Crystal & Space group & Case & Theory & Result \\
\hline
PtTi5O12 & F222 & (131) surface, on: cation & r2SCAN+U & cation-site CO adsorption energy -1.81 eV; cation-site H₂O adsorption energy -1.56 eV; adsorption energy difference (CO minus H₂O) at a metal or metalloid cation site -0.26 eV \\
triclinic Mg₃RuW₄O₁₆ (211) surface & P-1 & - & r2SCAN+U & cation-site CO adsorption energy -1.65 eV \\